First-principles data

At the r²SCAN+D4 level, wolframite-type ZnWO4 shows a magnetic moment of 0.0 μB per atom.